Simulation summary

crystal; case; method; remark; result
Zr(NMe2)4 adsorbed on amorphous SiO2 with 4.1 Si-CH3 per nm²; coverage 0.69 per nm², intact; r2SCAN+rVV10; one small patch, and a learned potential made the glass; "surface distortion energy 0.01 eV; distortion energy of the adsorbate, E_dist,ads 0.03 eV; interaction term of the adsorption energy, with adsorbate and surface in their deformed geometries -0.85 eV; change in nonlocal dispersion energy on adsorption -0.58 eV"
benzene adsorbed on Si(100)-(2×1), with one Cl on each dimer atom; molecularly adsorbed at 0.85 per nm²; r2SCAN+rVV10; -; "surface distortion energy 0.00 eV; distortion energy of the adsorbate, E_dist,ads 0.00 eV; interaction term of the adsorption energy, with adsorbate and surface in their deformed geometries -0.29 eV; change in nonlocal dispersion energy on adsorption -0.20 eV"
PCl3 adsorption complex on OH-covered amorphous HfO2, with 6.7 OH groups/nm²; molecularly adsorbed at 0.84 per nm²; r2SCAN+rVV10; one small patch, and a learned potential made the glass; "surface distortion energy 0.04 eV; distortion energy of the adsorbate, E_dist,ads 0.05 eV; interaction term of the adsorption energy, with adsorbate and surface in their deformed geometries -0.89 eV; change in nonlocal dispersion energy on adsorption -0.44 eV; ΔZPE of adsorption 0.01 eV; highest harmonic wavenumber of the adsorbate 488 cm⁻¹"